First-principles data

compound  symmetry  system  method  calculated energy gap [eV]
SnGe3Se3Te  Pm  -1.2% biaxial strain in the (001) plane  PBE0@PBE  1.40
Zn5S2Se2Te  #2  -  GGA-PBEsol  0.00